First-principles data

Crystal & System & Functional & Remark & Result \\
\hline
NH2-terminated α-cristobalite SiO2(101) (4.9 NH2/nm²) & band of the Si-N stretch of NH bonded to Hf and Si (mixed with the motion of the slab's own bonds; one mode per cell) at the reacting site after the step N-H* + HfCl4 → N-HfCl3* + HCl, 1.6 nm² cell & PBEsol & one of several forms of this termination; the product may have lower forms & bond length averaged over the stretching bonds 1.700 angstrom \\
CH3–Si(111) with one CH3 on every atop site & band of the Si-C stretch of CH3 bonded to Si (mixed with the motion of the slab's own bonds; 9 modes per cell), 1.2 nm² cell & r2SCAN+rVV10 & - & bond length averaged over the stretching bonds 1.906 angstrom; Cartesian IFC between the bonded atoms in the bond direction 12.1 eV/Å²; band composition (share of the assigned motion) 76 % \\